DFT results

Within HSE06, monoclinic WZnO4 (uniaxial strain ∥ [001]: +2.4%, transverse dimensions constant) is found to have a theoretical band gap Eg of 4.41 eV. tetragonal ordered ZnSe0.5S0.5 (No. 115) (superlattice with 4/4 periodicity) was studied in PBEsol, where its theoretical band gap Eg equals 1.49 eV. rhombohedral Ag3K3P2 (No. 166) was studied in PBEsol, where its theoretical band gap Eg equals 1.11 eV. cubic perovskite HfSrO3 (pressure: 10 GPa) was studied in WC, where its theoretical band gap Eg equals 3.80 eV. Measurements on HfSrO3 (cubic perovskite, Pm-3m) at ambient pressure find a band gap of 6.1 eV. orthorhombic CdCaSrAsSb (No. 36) (uniaxial strain ε = +2% along [100]) was studied in HSE06, where its theoretical band gap Eg equals 1.21 eV. monoclinic MoHfGe4 (No. 12) was studied in r2SCAN+SOC, where its theoretical band gap Eg equals 0.00 eV. Within HSEsol, monoclinic Ga2AgCuO4 (No. 10) is found to have a theoretical band gap Eg of 2.01 eV. CuGaI4 (C2) was studied in LDA, where its theoretical band gap Eg equals 1.81 eV. HfSiO4 (P63mc) was studied in HSE06, where its theoretical band gap Eg equals 6.36 eV. When HfSiO4 (amorphous) is measured, the band gap is 6.0 eV. Within LDA, CsNbCl6 (R-3m) is found to have a theoretical band gap Eg of 1.96 eV. rhombohedral Ti2NbTaC3 (No. 160) (at the lattice parameters of TaNbW2C3) was studied in PBEsol, where its theoretical band gap Eg equals 0.00 eV. triclinic SAt (No. 2) was studied in HSE06+D3(BJ), where its theoretical band gap Eg equals 1.89 eV. Within HSE06, tetragonal GaIn2P2Sb (No. 119) is found to have a theoretical band gap Eg of 0.78 eV. Within HSE06, cubic GaCa3O (No. 221) (ε_biax = -0.8% in the (001) plane) is found to have a theoretical band gap Eg of 0.00 eV. Within PBEsol, orthorhombic ZnNiLa2 (No. 38) (ε_biax = +1.5% in the (001) plane) is found to have a theoretical band gap Eg of 0.00 eV. Within r2SCAN, orthorhombic PbCa3Se4 (No. 47) is found to have a theoretical band gap Eg of 2.23 eV. ZrSn2S4Se2 (Cm) was studied in r2SCAN50, where its theoretical band gap Eg equals 3.35 eV. Within PBEsol+DMFT, NiSe (Fm-3m) is found to have a theoretical band gap Eg of 0.00 eV. Within HSE06, trigonal WSTe (No. 164) is found to have a theoretical band gap Eg of 0.00 eV. tetragonal Ta3Ti (No. 123) was studied in PBEsol, where its theoretical band gap Eg equals 0.00 eV. Within evGW0@r2SCAN, monoclinic Ga2HgS2Se2 (No. 5) (pressure: 2 GPa) is found to have a theoretical band gap Eg of 2.53 eV. triclinic Na2AsPS4 (No. 1) (uniaxial strain ε = -1% along [001]) was studied in HSE06, where its theoretical band gap Eg equals 2.37 eV. BaCuZnIn (R3m) was studied in MS-B86bl, where its theoretical band gap Eg equals 0.00 eV. Within WC, tetragonal Rh3Ti5 (No. 123) is found to have a theoretical band gap Eg of 0.00 eV. Within HISS, trigonal BiZnCsBr6 (No. 149) (at the lattice parameters of CsCdBiBr6) is found to have a theoretical band gap Eg of 4.46 eV. Within HSE03, hexagonal ZnNiBa (No. 194) is found to have a theoretical band gap Eg of 0.00 eV. Within HSE06, tetragonal GaCuMg2Se4 (No. 121) (uniaxial strain ε = +1.6% along [110]) is found to have a theoretical band gap Eg of 2.18 eV. Within PBEsol, monoclinic Nb2AlLuO8 (No. 8) is found to have a theoretical band gap Eg of 3.15 eV. Within HSE06@PBE, rhombohedral ZnSiN2 (No. 166) is found to have a theoretical band gap Eg of 3.64 eV. Within revTPSS, In5ScN6 (P31m) is found to have a theoretical band gap Eg of 0.56 eV. Within HSE06, cubic In3HfN4 (No. 221) (ε_biax = +0.8% in the (110) plane) is found to have a theoretical band gap Eg of 0.00 eV. Within BEEF-vdW, orthorhombic ordered HfTa0.5Nb0.5Ge (No. 71) (shear strain of +1.5% between the [001] and [010] directions) is found to have a theoretical band gap Eg of 0.00 eV.